Crystal, Space group, Theory, Result
NiPtAl2, I-4m2, r2SCAN, theoretical density 9.674 g/cm3; mean nearest-neighbour (NN) spacing 2.557 angstrom; cell length a 3.616 angstrom; length of lattice vector c 8.081 angstrom; mean bond length between the Pt site and its 12 nearest neighbours 2.660 angstrom
CdZn3W4O16, P2, r²SCAN+D3(BJ)-ATM, ε∞ (isotropic average) 4.804; long-wavelength index of refraction (isotropic average) 2.192